First-principles data

Calculations on CoYP₂ in I4̄m2, no. 119 with HSE06 yield a bulk modulus of 139 GPa.
Calculations on CuC₂N₂S₂ in P1̄, no. 2 with rVV10 (remark: not the ground state) yield a magnetic moment of 0.14 μB/atom.
Calculations on Ga₄CaP₄S in R3m, no. 160 with r²SCAN yield a volume of 22.0 Å³/atom.
With PBEsol, we obtain for Cu₃Ni₂Sr in P6/mmm, no. 191 (lattice fixed to that of SrNi₂Zn₃) a computed band gap of 0.00 eV.
Calculations on VZrTa2Ge2 in I4mm with r²SCAN yield a density of 10.28 g/cm³, a mean distance to the nearest neighbour of 2.696 Å, a lattice constant a of 3.824 Å, a lattice constant c of 14.35 Å and a mean distance from the V site to its 5 nearest neighbours of 2.739 Å.
Calculations on PdPt₃ in I4/mmm, no. 139 ((001) in-plane biaxial strain of -1.5%) with PBEsol+DMFT yield a largest lasting moment of a d shell in the paramagnet of 0.080 μB, a largest instantaneous moment of a d shell of 0.789 μB and a mass enhancement of the quasiparticles of 1.029.
Calculations on PtClBr3 in Cc with rVV10 yield a hole mass (harmonic mean over directions) of 1.632 m_e.
With HSE06, we obtain for AlBN₂ in Pmc2₁, no. 26 ((001) in-plane biaxial strain of -1%) a computed smallest direct gap of 6.224 eV.
Calculations on YInSc₃N₅ in Imm2, no. 44 with PBE0 yield a bulk modulus of 200 GPa.
With r²SCAN, we obtain for MgTe in R3m, no. 160 (remark: doubtful: two programs disagree under PBEsol) a lowest optical phonon at the zone centre (negative if imaginary) of 37.70 cm⁻¹.
Calculations on HfRb₂Br₄I₂ in C2/m, no. 12 ([010] axis strained uniaxially by +2.4%) with r²SCAN yield a lowest optical phonon at the zone centre (negative if imaginary) of 17.02 cm⁻¹, a mean electronic relative permittivity of 3.282 and a long-wavelength refractive index (mean over directions) of 1.812.
With rVV10, we obtain for V3S5Se in P3m1 an elastic constant C13 of 14.79 GPa, an elastic constant C33 of 47.16 GPa, an elastic constant C44 of 11.19 GPa, a largest spin moment on one atom of 0.803 μB and a Poisson's ratio (Hill average) of 0.266.
Calculations on ordered PbS₀.₂₅Se₀.₇₅ in P4/mmm, no. 123 with r²SCAN yield a formation energy of -0.68 eV/atom.
With PBEsol, we obtain for CuAu₄ in I4/mmm, no. 139 a volume of 15.9 Å³/atom.
With PBEsol, we obtain for GaZnRbBr₆ in P312, no. 149 a formation energy of -1.14 eV/atom.
Calculations on GaTiSi in Cmcm, no. 63 (at 9 GPa) with r²SCAN yield a density of states within about 0.2 eV of the Fermi level of 0.451 states/eV per atom.
Calculations on NiCo₂FeB₂ in Fmm2, no. 42 with r²SCAN yield a lattice constant a of 4.197 Å, a lattice constant b of 7.131 Å, a lattice constant c of 7.029 Å, a density of 8.021 g/cm³, a mean distance to the nearest neighbour of 2.124 Å and a mean distance from Ni to its 15 nearest neighbours of 2.467 Å.
Calculations on AgTi₂B₂ in Cmmm, no. 65 with rev-vdW-DF2 (remark: doubtful: it includes the strain energy of another functional's geometry) yield a formation energy of -0.60 eV/atom.
With PET-OMat-S+D3(BJ) (machine-learned potential), we obtain for Ag₂CO₃ in P2₁/m, no. 11 (strained +2.25% in shear between [001] and [010]) (remark: without LO-TO splitting) a highest zone-center phonon of 1483 cm-1.
In the lab, V2O3 (R-3c) shows an ordered moment of 1.2 μB (for V). With PBEsol, we obtain for rhombohedral V₂O₃ a density of states within about 0.2 eV of the Fermi level of 0.304 states/eV per atom, a spin polarisation near the Fermi level of 23.07 % and a largest spin moment on one atom of 0.868 μB.
Calculations on TiSiO4 in I-4 (+3% biaxial strain in the (001) plane) with G0W0+BSE yield a binding energy of the lowest direct exciton of 2.271 eV, an energy of the lowest bright exciton of 5.700 eV and a refractive index at 589 nm with excitons of 1.603.
Calculations on SnSr₂O₄ in Cmce, no. 64 (at 5 GPa) with rigid-ion Morse (force field) (remark: doubtful) yield a lowest optical phonon at the zone centre (negative if imaginary) of -85.27 cm⁻¹.
Calculations on ordered Cs₁.₅Rb₀.₅Te in P4̄m2, no. 115 ((001) in-plane biaxial strain of +1.5%) with PET-OMat-S (machine-learned potential) yield an energy relative to the unstrained cell of 1.570 meV/atom and a mean in-plane stress, positive in tension of 0.278 GPa.
Calculations on AuFeMnC in P2/m, no. 10 with HSE12 yield a magnetic moment of 1.76 μB/atom.